r2SCAN+D3(BJ) run on 1T-PtSe2 in P-3m1, Mg substituting for Pt, 5.56% Mg finished: unit cell dimension a = 3.741 angstrom, c lattice constant = 5.117 angstrom, mean dopant–neighbour distance over the 6 closest atoms = 2.640 angstrom, volume change per atom = -1.526 %
MACE-MPA-0 (machine-learned potential) run on vanadium sulfide V₅S₄ in I4/m finished: ΔHf = -0.89 eV per atom
SG4 run on calcium lanthanum selenide CaLaSe₂ in P4/mmm, Ca_La⁰, supercell size: 32 atoms, reference: pure elements (remark: doubtful: it includes the strain energy of another functional's geometry) finished: formation enthalpy = 0.12 eV
r2SCAN+D3(BJ)-ATM run on intermetallic ScZrZn₂ (010) in Cmcm, film thickness 4.7 Å finished: surface energy per unit area = 1.66 J/m2
HSE run on Rb₂Sr₄Bi₂O₉F in Cm, large pair separation (remark: doubtful) finished: calculated widest gap in the density of states around EF = 1.445 eV
r²SCAN run on intermetallic TiNbNi (010) in Ima2, film thickness 6.1 Å finished: electronic density of states near the Fermi level (within about 0.2 eV) = 1.094 states/eV per atom
GGA-PBEsol run on vacancy-ordered double perovskite rubidium hexachlorostannate(IV), Sr_Rb, 1 out of 8 finished: substitutional energy = -1.03 eV
GGA-PBEsol run on hexagonal delafossite YCuO₂, Si_Cu, 12.5% Si-doped (remark: doubtful) finished: net μ_spin per cell = 0.498 Bohr magnetons, maximum local spin moment = 0.044 Bohr magnetons
r²SCAN run on intermetallic HfCoNi₃Ga₃ in I2₁2₁2₁ finished: calculated band gap = 0.00 eV
r²SCAN run on calcium manganese antimonide CaMnSb₂ in P4/nmm, (100) face, film thickness 10.7 Å (remark: not the ground state; doubtful) finished: work function = 4.12 eV
SOGGA run on intermetallic CoAgAl₂ in I4̄m2, Cu_Co, 1 out of 9 (remark: doubtful: it includes the strain energy of another functional's geometry) finished: substitutional energy = 0.21 eV
HSE run on lanthanum iron aluminum oxide LaFeAl₂O₆ in R3, V_Al⁰ (site 2 of 2), 40-atom supercell (remark: not the ground state) finished: calculated widest gap in the density of states around EF = 1.676 eV, calculated electronic gap between occupied and empty levels = 1.676 eV, net μ_spin per cell = 17 Bohr magnetons, maximum local spin moment = 4.140 Bohr magnetons